Calculations on Ca2MgO3 (P-3m1) with DFT (LDA) yield a theoretical band gap of 3.86 eV.
With DFT-r2SCAN, we obtain for Sc2Fe3Si (10-10) (P6_3/mmc) (8.5-Å-thick slab) a net magnetic moment μ of 1.05 μB/atom.
With PET-OMat-S (machine-learned potential), we obtain for the neutral V_Ca defect (next to 4 Ca and 12 Pt) in Ca3LaPt8 (P3m1) (36 atoms per supercell, pure elements as reference) a formation energy E_f of 2.31 eV.
Calculations on Y5Au4Al (101) (P4/mmm) (7.0-Å-thick slab) with DFT-PBEsol yield a density of states N(E) averaged over approximately EF ± 0.2 eV of 0.751 states/eV per atom.
With DFT-HSE06, we obtain for ordered Sn0.1875Ge0.4375Si0.375 (Cm) a density of states N(E) averaged over approximately EF ± 0.4 eV of 0.023 states/eV per atom.
Calculations on As substituting for S (site 1 of 3) in hexagonal Ga2S3 (P61) (1 in 18) with r2SCAN+D4 yield a total spin magnetic moment of the cell of 1 μB and a highest spin moment of any atom of 0.349 μB.
Calculations on UAsTe (P4/nmm) with DFT (LDA) yield a ΔEf of -0.53 eV per atom.
With DFT-HSE06, we obtain for Ba2PtAs2 (010) (C2/m) (4.3-Å-thick slab) a CBM depth below vacuum of 1.98 eV.
With DFT-r2SCAN, we obtain for Sr2CaO3 (P-3m1) a conduction-band effective mass of 0.53 m0.
With optB88-vdW, we obtain for the La_Hf defect in Hf4Co7Ge6 (Im-3m) (site fraction 1/8) a density of states N(E) averaged over approximately EF ± 0.4 eV of 0.517 states/eV per atom.
With DFT (LDA), we obtain for a two-dimensional (2D) nanosheet of LaTlI (P-3m1) (1 layer thick) a CBM depth below vacuum of 3.94 eV.
Calculations on a (010) slab of AgOF (around 10 Å in thickness, indices relative to the ordered structure's axes) with DFT-r2SCAN (remark: doubtful: the cell's symmetry or starting geometry may have kept it from a lower structure) yield a CBM depth below vacuum of 5.41 eV.
With PET-OMat-S (machine-learned potential), we obtain for Zr5TaRu8AlGa (P2/m) an atomic volume of 16.4 Å3/atom.
With DFT-HSE06, we obtain for the Cd_Cu defect in CuAl2Se3I (Cm) (25% Cd substitution) a theoretical widest gap in the density of states around EF of 2.159 eV and a theoretical energy gap between occupied and unoccupied states of 0.000 eV.
Calculations on the C_N defect (site 4 of 4) in Mo7RuN8 (P3m1) (site fraction 1/16) with PET-MAD-S 1.6 (machine-learned potential) yield a substitution energy of 1.07 eV.
Calculations on the neutral Ag_i defect in Au3Ag2In3 (C2/m) (24 atoms per supercell, pure elements as reference) with DFT (LDA) (remark: doubtful: it includes the strain energy of another functional's geometry) yield a formation energy E_f of -0.04 eV.
Calculations on indium bismuthide (100) (P4/nmm) (12.2-Å-thick slab) with DFT-PBEsol yield a theoretical band gap of 0.00 eV.
Calculations on YCoGe2 (001) (Cmcm) (4.1-Å-thick slab) with DFT-HSE06 yield a density of states N(E) averaged over approximately EF ± 0.2 eV of 0.550 states/eV per atom.
With r2SCAN+D3(BJ), we obtain for In2AlNP2 (010) (Imm2) (7.9-Å-thick slab) a CBM depth below vacuum of 4.14 eV.
Calculations on VCr2AlB4 (Pmmm) with DFT-r2SCAN yield an a of 2.936 Å, a lattice constant b of 2.942 Å and a lattice parameter c of 8.068 Å.
With DFT-HSE06, we obtain for the Si_In defect in NaAgIn2Te4 (I-42m) (site fraction 1/10) a theoretical widest gap in the density of states around EF of 0.893 eV and a theoretical energy gap between occupied and unoccupied states of 0.000 eV.
Calculations on the As_Sn defect (next to 6 Ag and 6 Sn) in Pd4Ag5Sn3 (P3m1) (site fraction 1/12) with DFT-r2SCAN yield a density of states N(E) averaged over approximately EF ± 0.4 eV of 0.336 states/eV per atom.
With DFT-HSE06, we obtain for the neutral Pd_i defect in Ba6PdAu2Ag (R3) (supercell size: 30 atoms) a density of states N(E) averaged over approximately EF ± 0.4 eV of 0.544 states/eV per atom.
Calculations on the Zr_Np defect in NpAl3 (Pm-3m) (site fraction 1/8) with DFT (LDA) yield a total spin magnetic moment of the cell of 4.919 μB and a highest spin moment of any atom of 3.406 μB.